Calculated properties

| compound | space group | method | shear modulus [GPa] | E [GPa] |
|---|---|---|---|---|
| monoclinic Sr2O2F2 | C2/m, monoclinic | r2SCAN+rVV10 | 34 | 90 |
| Ba3Cd9In2 | Immm | r2SCAN | 14 | 38 |
| 6H-perovskite Ir2ZrBa3O9 | - | r2SCAN | 73 | 188 |
| trigonal Sc3PtZn2 intermetallic | P-3m1, trigonal | r2SCAN | 47 | 122 |
| rhombohedral lithium thallium chloride (Li3TlCl6) | R3, rhombohedral | r2SCAN | 12 | 32 |
| hexagonal DyZn5 intermetallic | P6/mmm, hexagonal | r2SCAN+rVV10 | 61 | 151 |
| orthorhombic platinum hafnium silicide (Pt2HfSi) | Pnma, orthorhombic | r2SCAN | 71 | 192 |
| tetragonal CoSn2 intermetallic | I4/mcm, tetragonal | r2SCAN | 67 | 165 |
| C38-type AlMnGe | - | r2SCAN | 72 | 177 |
| Ca4Al6O13 | I-43m | r2SCAN+rVV10 | 34 | 93 |
| monoclinic CsZn4B3O9 | P2/c, monoclinic | r2SCAN | 27 | 72 |
| tetragonal Ag2KPS4 | I-42m, tetragonal | r2SCAN+rVV10 | 16 | 42 |
| orthorhombic GdGa4 intermetallic | Imma, orthorhombic | r2SCAN | 36 | 93 |
| BiAsSe3 | Pnma | r2SCAN+D4 | 9 | 23 |
| hexagonal copper antimonide (CuSb) | P6_3/mmc, hexagonal | PBEsol | 31 | 85 |
| monoclinic bismuth magnesium manganese oxide (Bi2MgMnO6) | P2_1/c, monoclinic | r2SCAN | 71 | 179 |